With HSE06@PBE, we obtain for the Mg_Cd[0] defect in ordered Mg0.5Cd0.5SnO3 (R3) (40-atom cell) a theoretical widest gap near the Fermi level of 3.210 eV and a theoretical gap between filled and empty levels of 3.210 eV.
Calculations on the N_O defect in TiO2 (P3121) (1 in 18) with PBE0 (remark: doubtful) yield a theoretical widest gap near the Fermi level of 2.948 eV. Experiment gives undoped TiO2 (anatase, I41/amd) a band gap of 3.25 eV.
With PBE0, we obtain for the P_S defect in ordered MgS0.5Se0.5 (I-4m2) (1 in 8) a theoretical widest gap near the Fermi level of 2.361 eV, a theoretical gap between filled and empty levels of 0.000 eV, a net spin moment of the cell of 1 μB and a largest spin moment on one atom of 0.324 μB.
With HSE06 hybrid DFT, we obtain for the O_i[0] defect in Na2CuF4 (P21/c) (28-atom cell) (remark: doubtful) a theoretical widest gap near the Fermi level of 1.853 eV.